DFT results

potassium trichlorostannate [No. 62]
functional: r2SCAN meta-GGA
electronic part of the relative permittivity at the r²SCAN level: 3.66

YNb$_3$O$_3$(111) slab [No. 221]
functional: r2SCAN meta-GGA
surface energy σ: 0.81 J/m²

thallium monotelluride(100) slab [No. 225]
functional: DFT (PBE)
vacuum work function: 4.97 eV

Ba$_3$Ta$_2$O$_8$ [No. 166]
functional: DD-r2SCANH with spin-orbit coupling
calculated band gap: 7.51 eV